Compound & Symmetry & Case & Functional & Work function [eV] \\
\hline
CsNdCuTe3 & Cmcm & (010) surface & r2SCAN+rVV10 & 2.83 \\
CsAu2Cd2 & I4/mmm & (110) surface & r2SCAN+rVV10 & 3.28 \\
HfNb2Sn & P42/mmc & (212) surface & PBEsol & 3.85 \\
V2TaO4F2 & P4_2/mnm, #136 & (211) face & r2SCAN & 4.35 \\